We ran r²SCAN with spin-orbit coupling on tetragonal Li2HgI4 (#82) and found that its linear coefficient of the valence edge's spin splitting in r2SCAN is 0.05 eV Å and its valley splitting of the valence edge in r2SCAN is 0.000 meV.
We ran r²SCAN with spin-orbit coupling on BiInSe3 (R3m) and found that its linear coefficient of the valence edge's spin splitting in r2SCAN is 1.00 eV Å and its valley splitting of the valence edge in r2SCAN is 0.000 meV.
We ran r²SCAN with spin-orbit coupling on Li2LuSbS4 (C2) and found that its linear coefficient of the valence edge's spin splitting in r2SCAN is 1.59 eV Å and its valley splitting of the valence edge in r2SCAN is 0.000 meV.